intermetallic SrMgSn2Al [I-4m2] by r2SCAN meta-GGA -> atomic volume 27.1 Å3/atom
NbRuPd [P63/mmc] by MACE-MPA-0 (machine-learned potential) -> polycrystalline shear modulus in the Voigt-Reuss-Hill approximation 63.17 GPa, isotropic Young's modulus in the Voigt–Reuss–Hill (VRH) scheme 175.2 GPa, elastic modulus C11 362.6 GPa, elastic modulus C12 262.5 GPa, elastic modulus C13 152.2 GPa, elastic modulus C33 461.4 GPa
TiSeTe [P63mc] by HSE06+D3(BJ) -> density of states within about 0.2 eV of the Fermi energy 0.307 states/eV per atom
intermetallic Ta2AlCo5 [C222] by DFT (PBEsol) -> net magnetic moment μ 0.21 μ_B/atom
manganese disulfide (MnS2) [R-3m] by DFT-LDA -> density of states within about 0.4 eV of the Fermi energy 0.525 states/eV per atom, spin polarisation of the electronic states near the Fermi level -26.61 %, highest spin moment of any atom 2.719 μ_B [measured: MnS2 (Pa-3): ordered moment = 5 μB (for Mn, 4.2 K)]
OsTeSe [Pmn21] by r2SCAN meta-GGA -> conduction-band effective mass 0.42 m_0
Ba3Sb2O8 [R-3m], +1.2% (0001) biaxial strain by DFT (PBEsol) -> lowest zone-center optical phonon frequency (negative if imaginary) -62.45 cm⁻¹
K2HfTeO6 [Fm-3m] by DFT (PBEsol) -> conduction-band effective mass 0.43 m_0